First-principles data

According to r2SCAN, the (001) surface of Y3Co (Pnma) (6.2 Å film) has a work function Φ of 3.18 eV.

At the MS-B86bl level, CaBe2Ge2-type SrPd2Sb2(100) (film thickness 11.6 Å) shows a work function Φ of 3.83 eV.